Simulation summary

SiO2 film on the Si(001) substrate in model 3, Si vacancy with added H (charge +1; 3.1 Å into the Si from the interface; nearest its centre are H at 0.6 Å, Si at 1.9 Å and Si at 2.1 Å) in a stack | PBEsol on HSE06 geometries (remark: atoms' shifts narrowly missed their lab check; one small model of the interface; atoms move off their sites) | change in initial-state Si 2p binding energy caused by the defect at one atom 1.9 Å from its centre: 0.83 eV | change in initial-state Si 2p binding energy caused by the defect at one atom 2.1 Å from its centre: 0.00 eV | change in initial-state Si 2p binding energy caused by the defect at one atom 2.5 Å from its centre: 0.17 eV | change in initial-state Si 2p binding energy caused by the defect at one atom 2.8 Å from its centre: 0.45 eV | change in initial-state Si 2p binding energy caused by the defect at one atom 3.3 Å from its centre: 0.35 eV | change in initial-state Si 2p binding energy caused by the defect at one atom 3.4 Å from its centre: 0.19 eV